Calculated properties

Ni3Al in Pm-3m, randomly placed Ni vacancies, 2.9 per 100 lattice sites, or 4% of the Ni sites, begun with parallel moments by PBEsol -> shortest Al–Al distance 3.27 Å, closest Al···Ni contact 2.41 Å, shortest Ni–Ni distance 2.43 Å